Calculated properties

In₃P₂As (Immm) by GFN1-xTB (tight binding) (remark: without LO-TO splitting) → highest phonon wavenumber at q = 0 (without LO–TO splitting) 296 1/cm